Calculated properties

compound	symmetry	case	method	remark	result
β-silicon nitride	-	C_N–C_Si pair, charge +2, spin 1/2, on the N site with 3 Si at a mean 1.73 Å, about Cs symmetry, nucleus: N with 1 C at 1.36 Å and 2 Si at 1.80 to 1.86 Å, 2.4 Å from the atom with the most spin, mean of 2 alike	DD-PBE0 on HSE06 geometries	-	¹⁴N isotropic hyperfine coupling constant 11.3 MHz; dipolar hyperfine coupling T of ¹⁴N (A∥ = A_iso + 2T) 1.25 MHz; ¹⁴N nuclear quadrupole coupling constant 2.46 MHz; Voronoi spin population of the atom 0.023 electrons
orthorhombic Si2N2O (disilicon dinitride oxide)	Cmc21	v_N, charge -2, spin 1/2, about C1 symmetry, nucleus: N with 3 Si at 1.70 to 1.80 Å, 3.88 Å from the atom with the most spin	HSE06	-	¹⁴N isotropic hyperfine coupling constant 27.3 MHz; dipolar hyperfine coupling T of ¹⁴N (A∥ = A_iso + 2T) 1.53 MHz; ¹⁴N nuclear quadrupole coupling constant -2.19 MHz; EFG asymmetry parameter η 0.08; Voronoi spin population of the atom 0.046 electrons; s-projected spin magnetization within the atom's PAW sphere 0.009 electrons
wurtzite aluminum nitride	-	O_N–H_i pair, charge +1, spin 1/2, about Cs symmetry, nucleus: N with 4 Al at 1.89 to 1.91 Å and 1 H at 2.08 Å, 2.08 Å from the atom with the most spin, mean of 2 alike	r2SCAN on HSE06 geometries	this charge is never the stable one; in a test radical the isotropic part was over 25% off the all-electron value	¹⁴N isotropic hyperfine coupling constant 17.5 MHz; dipolar hyperfine coupling T of ¹⁴N (A∥ = A_iso + 2T) 4.86 MHz
hexagonal gallium nitride	-	N_i, charge 0, spin 1/2, about Cs symmetry, nucleus: N with 1 N at 1.34 Å and 2 Ga at 1.88 to 1.90 Å, part of the defect and with the most spin	r2SCAN on HSE06 geometries	in a test radical the isotropic part was over 25% off the all-electron value	¹⁴N isotropic hyperfine coupling constant 43.4 MHz; dipolar hyperfine coupling T of ¹⁴N (A∥ = A_iso + 2T) 32.2 MHz